DFT results

PBEsol gives KMgAs (space group P4/nmm) a computed bandgap of 1.22 eV.

SevenNet-0+D3(BJ) (machine-learned potential) predicts that Ba₃ZrHf₂O₉ (space group P3̄m1) has a C44 of 104.7 GPa.

PBE predicts that AuCu₉In₂ (space group Cmmm) (at p = 6 GPa) has a density of states within about 0.4 eV of the Fermi energy of 0.312 states/eV per atom.

BLYP predicts that hexagonal boron nitride (-1% (0001) biaxial strain) (remark: doubtful) has a hole effective mass (harmonic mean over directions) of 1.148 m_0.